| Compound | Space group | Functional | Result |
|---|---|---|---|
| NpNi₂K₂S₄ | C2/m, no. 12 | r²SCAN | b-axis hole effective mass 3.0 m₀; hole effective mass along a 3.5 m₀; effective hole mass along the ab-plane normal 28 m₀ |
| AuPdLa₂ | P2₁/m, no. 11 | r²SCAN | first-neighbor distance r(Pd–Au) 3.08 Å; first-neighbor distance r(La–Pd) 3.10 Å |
| Nb₂Tl₅S₄Br₉ | Immm, no. 71 | r²SCAN+rVV10 | CBM effective mass 2.90 m₀ |
| C₁₀H₁₄CdN₄O₄ | P1̄, no. 2 | r²SCAN+rVV10 | electron DOS effective mass 6.7 m₀; effective density of states at the conduction band edge at room temperature 4.4e+20 per cm³; spacing of the two lowest CBs 0.14 eV; hole effective mass 4.9 m₀; effective hole mass for density of states calculations 10 m₀; valence band effective density of states Nv at room temperature 8.1e+20 per cm³ |
| Sc4TiCu5 | P4/mmm | r²SCAN | average QTAIM atomic volume of Sc 11.5 Å³; average QTAIM atomic volume of Ti 11.8 Å³; average QTAIM atomic volume of Cu 21.2 Å³ |
| Rh₃VTi₄ | I4/mmm, no. 139 | r²SCAN | L* 85; CIE a* -2; b* (CIELAB color) 12; chroma in the CIE L*a*b* colour space 12 |
| Nb₂Ti₅ | C2/c, no. 15 | r²SCAN | density of states at the Fermi energy 0.98 per eV per atom |
| VCu₂Ge | P4/mmm, no. 123 | r²SCAN | shear modulus G 72.0 GPa; Young's modulus E 183 GPa; Poisson ratio 0.27; crystal density 8.06 g/cm³; bulk modulus (K) 135 GPa; elastic anisotropy (universal index) 0.55 |
| Ni₄CaAs₃ | P4/mmm, no. 123 | r²SCAN | average Bader charge of Ca 1.41 e; average Bader charge of Ni 0.05 e; average Bader charge of As -0.54 e |
| Pd₂ScSi | Pnma, no. 62 | r²SCAN | occupation n_3d per Sc atom 1.7; occupied Sc 3d band center relative to the Fermi level -2.40 eV; occupation n_4d per Pd atom 9.3; occupied Pd 4d band center relative to the Fermi level -3.87 eV; occupation n_3p per Si atom 3.1; occupied Si 3p band center relative to the Fermi level -3.88 eV |
| TiVMoO6 | P42nm | r²SCAN+U | rate of change of the band gap with pressure -17.1 meV/GPa; calculated bandgap volume deformation potential αV 4.00 eV; calculated slope of the minimum direct gap vs. ln(V/V0) 3.57 eV; fractional change in magnetic moment per fractional change in volume 0.34; bulk modulus (K) 234 GPa |
| Au₄BaGe₂ | C2/m, no. 12 | r²SCAN | absorption cross section per unit volume of a small sphere in water from 400 to 700 nm 17 μm²/μm³; absorption cross section per unit volume of a small sphere in water from 700 to 1350 nm 5.5 μm²/μm³ |
| Zr₂PdSe₆ | C2/m, no. 12 | r²SCAN+rVV10 | Pd 4d PDOS at EF (states/eV/Pd atom) 0.31; Zr 4d PDOS at EF (states/eV/Zr atom) 0.23; Se 4p PDOS at EF (states/eV/Se atom) 0.41 |
| potassium yttrium pyrophosphate (KYP₂O₇) | P2₁/c, no. 14 | r²SCAN + SOC | energy separation of the spin-split valence bands 0.00 meV; valence-band spin-splitting constant 0.00 eV Å; spin splitting ΔCB 0.00 meV; spin-splitting coefficient αCB 0.00 eV Å |
| RbZn2(BO3)Cl2 | R32 | r²SCAN | energy above the hull (EAH) 0.0 meV/atom; cohesive energy (E_coh) 4.38 eV per atom; crystal density 2.94 g/cm³ |
| InY₃Se₆ | Cmc2₁, no. 36 | r²SCAN+rVV10 | Pugh's ratio B/G 2.11; compressional wave velocity 4.22 km/s; transverse wave speed cT 2.27 km/s; average acoustic velocity 2.54 km/s; Debye temperature (ΘD) 253 K; minimum lattice contribution to the thermal conductivity 0.55 W/m·K |